DFT results

- MnAu4 [I4/m]: r²SCAN formation energy -0.20 eV/atom
- Nb2Mo2C3 [C2/m]: r²SCAN formation energy -0.39 eV/atom
- La2MgPtSe5 [No. 62]: r2SCAN+rVV10 formation energy -1.71 eV/atom
- Ir3Pt2P2 [No. 166]: r2SCAN+rVV10 formation energy -0.37 eV/atom